DFT results

PBEsol molecular dynamics predicts that a struck O lattice atom in Al2O3 (corundum-type, 4-fold Al coordination, 190-atom cell, T = 0 K, launched along [-0.77 -0.23 1 0.05] at 53° to the vector to a bonded neighbor, aimed to pass 0.6 Å from the O atom 2.5 Å ahead) (remark: the same calculation in r2SCAN missed its lab check in oxides) has a minimum recoil energy to leave any persistent lattice defect of 23.7 eV.

r2SCAN molecular dynamics predicts that a struck Ge lattice atom in ordered Si0.5Ge0.5 (F-43m, cubic) (struck atom bonded to 4 Si, 144 atoms per cell, 0 K, momentum transfer along [-0.2 -1 -0.57], 29° off the direction to a bonded atom, Si lying 2.1 Å downrange at a lateral offset of 1.2 Å) (remark: not checked against measurements) has a minimum recoil energy to leave any persistent lattice defect of 21.6 eV and a threshold displacement energy for Frenkel pair formation (not necessarily involving the struck atom) of 21.6 eV.